Calculated properties

formula; space group; functional; HSE06 density-of-states mass max(m_de, m_dh) [m_0]
rhombohedral ordered Mg₀.₅Cd₀.₅O; R3̄m; HSE06; 9.53